Computed values

neutral B atom interacting with a neutral Ca atom in vacuum, most stable electronic state found, E = 0 for the dissociated atoms by scalar-relativistic r²SCAN (remark: not checked against measurements) -> interaction energy (0.35 Å apart) 703.2 eV, interaction energy (0.4 Å apart) 505.6 eV, interaction energy (0.45 Å apart) 376.9 eV, interaction energy (0.5 Å apart) 290.0 eV, interaction energy (0.6 Å apart) 180.8 eV, interaction energy (0.7 Å apart) 112.1 eV
neutral Sb atom interacting with a second neutral Sb atom in vacuum, most stable electronic state found, E = 0 for the dissociated atoms by scalar-relativistic r²SCAN (remark: not checked against measurements) -> interaction energy (1.4 Å apart) 54.24 eV, interaction energy (1.5 Å apart) 35.77 eV, interaction energy (1.6 Å apart) 23.18 eV, interaction energy (1.8 Å apart) 8.402 eV, interaction energy (2 Å apart) 1.360 eV, interaction energy (2.2 Å apart) -1.701 eV
neutral Li atom interacting with a neutral Sr atom in vacuum, most stable electronic state found, E = 0 for the dissociated atoms by scalar-relativistic r²SCAN (remark: not checked against measurements) -> interaction energy (0.35 Å apart) 733.1 eV, interaction energy (0.4 Å apart) 537.1 eV, interaction energy (0.45 Å apart) 397.3 eV, interaction energy (0.5 Å apart) 298.0 eV, interaction energy (0.6 Å apart) 176.6 eV, interaction energy (0.7 Å apart) 112.3 eV
neutral Mg atom interacting with a neutral Ag atom in vacuum, most stable electronic state found, E = 0 for the dissociated atoms by scalar-relativistic MP2 (remark: not checked against measurements) -> interaction energy (1.8 Å apart) 2.377 eV, interaction energy (2 Å apart) 0.385 eV, interaction energy (2.2 Å apart) -0.487 eV, interaction energy (2.4 Å apart) -0.786 eV
neutral Sc atom interacting with a neutral Lu atom in vacuum, most stable electronic state found, E = 0 for the dissociated atoms by scalar-relativistic r²SCAN (remark: not checked against measurements) -> interaction energy (0.7 Å apart) 599.0 eV, interaction energy (0.8 Å apart) 353.6 eV, interaction energy (0.9 Å apart) 213.1 eV, interaction energy (1 Å apart) 131.8 eV, interaction energy (1.1 Å apart) 83.83 eV, interaction energy (1.2 Å apart) 53.90 eV
neutral Cr atom interacting with a neutral Co atom in vacuum, most stable electronic state found, E = 0 for the dissociated atoms by scalar-relativistic PBE0 (remark: not checked against measurements) -> interaction energy (0.2 Å apart) 11780.4 eV, interaction energy (0.25 Å apart) 7137.9 eV, interaction energy (0.3 Å apart) 4577.7 eV, interaction energy (0.35 Å apart) 3099.9 eV, interaction energy (0.4 Å apart) 2196.6 eV, interaction energy (0.45 Å apart) 1568.9 eV
neutral Ne atom interacting with a neutral Os atom in vacuum, most stable electronic state found, E = 0 for the dissociated atoms by scalar-relativistic r²SCAN (remark: not checked against measurements) -> interaction energy (0.25 Å apart) 7265.9 eV, interaction energy (0.3 Å apart) 4652.6 eV, interaction energy (0.35 Å apart) 3098.0 eV, interaction energy (0.4 Å apart) 2148.7 eV, interaction energy (0.45 Å apart) 1535.8 eV, interaction energy (0.5 Å apart) 1116.7 eV
neutral Be atom interacting with a neutral B atom in vacuum, most stable electronic state found, E = 0 for the dissociated atoms by scalar-relativistic PBE0 (remark: not checked against measurements) -> interaction energy (0.05 Å apart) 4340.9 eV, interaction energy (0.07 Å apart) 2808.4 eV, interaction energy (0.1 Å apart) 1721.8 eV, interaction energy (0.125 Å apart) 1246.0 eV, interaction energy (0.15 Å apart) 943.6 eV, interaction energy (0.2 Å apart) 584.8 eV